Compound, Symmetry, Case, Method, Remark, Substitution energy [eV]
B3 OZn, -, "H_O, 1 out of 16", LAK, doubtful: it includes the strain energy of another functional's geometry, 4.87
AlAsSiS, -, "In substituting for Al in a sheet, 1 in 12", HSE06 hybrid DFT, -, 0.82
Pd5Pt, P-6m2, "Cd_Pd (site 2 of 3), 1 out of 45", r2SCAN+rVV10, doubtful: it includes the strain energy of another functional's geometry, -1.33
AlF6Ir, R-3, "Rh_Ir, 1 out of 4", mBEEF, doubtful: it includes the strain energy of another functional's geometry, -2.03
Zr4ZnInC2, P-6m2, "Ga substituting for Zn, 1 in 4", SevenNet-l3i5 (machine-learned potential), -, -0.69
β-MnNi, -, "Hf_Ni, 1 out of 16", DFT (PBEsol), -, 0.45
TaTe4, C2/c, "Ni_Ta, 1 out of 6", r2SCAN meta-GGA, doubtful, 2.04
As2CdSi, P-4m2, "B_Si, 1 out of 8", r2SCAN+D4, -, 1.18
Mg6Pt5Au, P2/m, "Ca substituting for Mg (next to 2 Au, 4 Mg and 6 Pt), 1 in 12", r2SCAN meta-GGA, -, 0.62
chalcopyrite AgAlS2, I-42d, "Ir substituting for Al, 1 in 8", PET-OMat-S (machine-learned potential), -, 4.41
A15 GeMo3, -, "Pt_Mo, 1 out of 24", DFT (PBEsol), -, 1.25
anatase (O2Ti), -, "Se_O, 1 out of 20", r2SCAN meta-GGA, -, 5.40
Co2B, I4/mcm, "Ag substituting for Co, 1 in 16", r2SCAN+rVV10, -, 2.64
Co2MoSi3, R3m, "Al_Si (site 1 of 3), 1 out of 12", DFT-LDA, doubtful: it includes the strain energy of another functional's geometry, 0.47
B2 IrAl, Pm-3m, "V substituting for Ir, 1 in 16", MS-B86bl, doubtful: it includes the strain energy of another functional's geometry, 1.05
Cd2HgSe3, Imm2, "Li_Hg, 1 out of 5", HSE06 hybrid DFT, doubtful: it includes the strain energy of another functional's geometry, -0.41